Calculated properties

Q: What does PBE0-D3(BJ)//ωB97X-D3(BJ) give for gaseous CH2FCl (name: chlorofluoromethane)?
A: The first vertical ionization energy is 11.58 eV and the adiabatic ionization energy (AIE) is 11.33 eV.

Q: What does PBE0-D3(BJ)//ωB97X-D3(BJ) give for gaseous MoH2F2 (name: difluorodihydridomolybdenum) (remark: not checked against measurements; a ground state's spin is unsure)?
A: The first vertical ionization energy is 9.53 eV, the adiabatic ionization energy (rearranged cation) is 9.01 eV, the EA (vertical) is 0.93 eV, the adiabatic EA is 1.35 eV and the VDE of the anion is 2.19 eV.

Q: What does B2GP-PLYP-D3(BJ)//ωB97X-D3(BJ) give for gaseous RuO2F (name: fluorodioxoruthenium) (remark: not checked against measurements; the double hybrid and the other functionals disagree; spin-contaminated)?
A: The first vertical ionization energy is 12.23 eV.

Q: What does r²SCAN-D4//ωB97X-D3(BJ) give for gaseous AlH3 (name: aluminium trihydride) (remark: this method's mean absolute error is over its lab check's limit)?
A: The first vertical ionization energy is 11.01 eV.